When orthorhombic antipolar ZrO2 (space group No. 61, Pbca) containing magnesium on 6.25% of its cation sites and charge-balancing oxygen vacancies on 3.12% of its O sites (clamped to the polar phase's (001) plane at +2% biaxial strain, in its own lowest orientation, one quasi-random Zr30Mg2O62 cell) is calculated with DFT-PBEsol (remark: not checked against measurements), the energy relative to the polar Pca21 film is -15.6 meV per formula unit.
When the reaction Ir(MeCp)(chd)* → Ir(cyclo[CH2CHCHCHCHCH])(MeCp)* + H* on Ir(211) precovered with 1.6 (MeCp) per nm² (1.82 nm² cell, chd: 1,3-cyclohexadiene) is calculated with harmonic transition-state theory on optB88-vdW//rev-vdW-DF2 (remark: the same calculation in rev-vdW-DF2 missed its lab check on clean surfaces' barriers; may be too fast, as any rise to the separated fragments isn't counted), the log10 of the reaction probability per collision from the gas (300 °C, if the layer doesn't block it) is 0.0.